## T-phase (P42/nmc) Hf0.5Zr0.5O2 (112) film with 16 layers of metal ions and vacuum on both sides, indexed on a 3.6 × 3.6 × 5.2 Å cell, Hf and Zr in alternate planes, bare
r2SCAN+rVV10 results
remark: not checked against measurements; it may have no barrier to the lower form; only metastable
average cation Bader charge in cation layer 7 from the surface (averaged over both surfaces): 2.68 e
average cation Bader charge in cation layer 8 from the surface (averaged over both surfaces): 2.68 e

## unsupported r-HfO2(111) film (R3, 8 cation layers), indexed on a 5.1 × 5.1 × 5.1 Å cell, bare, faces named by its polarization as cut
r2SCAN+rVV10 results
remark: not checked against measurements; the film left that phase as it relaxed, and what it became depends on the search
mean cation Bader charge Q_B in cation layer 7 from the positively polarised surface: 2.66 e
mean cation Bader charge Q_B in cation layer 8 from the positively polarised surface: 2.64 e

## a free-standing (001) film of 12 cation layers cut from polar orthorhombic (Pca21) ZrO2, polar axis c, with 1 × (OH⁻ added on the positive face and H⁺ added on the negative face) per 27 Å² cell
r2SCAN+rVV10 results
remark: not checked against measurements
mean cation Bader charge Q_B in cation layer 7 from the positively polarised surface: 2.68 e
mean cation Bader charge Q_B in cation layer 8 from the positively polarised surface: 2.68 e
mean cation Bader charge Q_B in cation layer 9 from the positively polarised surface: 2.68 e
mean cation Bader charge Q_B in cation layer 10 from the positively polarised surface: 2.68 e
mean cation Bader charge Q_B in cation layer 11 from the positively polarised surface: 2.68 e
mean cation Bader charge Q_B in cation layer 12 from the positively polarised surface: 2.63 e